{"formula": "am-InGaZnO4", "case": "Zn atom (neighbours O at 1.88, 1.88 and 1.89 Å; nearest metal Zn at 3.07 Å; 2.21 Å from the defect) at an O vacancy (charge +2; the missing O was bonded to 2 In and 2 Zn; nearest metals Zn at 2.2 Å, In at 2.3 Å, In at 2.4 Å, Zn at 2.5 Å and Zn at 3.4 Å)", "xc": "LAK ΔSCF on r2SCAN geometries", "remark": "not checked against measurements; a learned potential made the glass; without the cell's charged background, about 0.2 eV higher per unit of positive charge", "Zn 2p XPS binding energy shift vs. the mean over Zn atoms in the defect-free film [eV]": 0.45}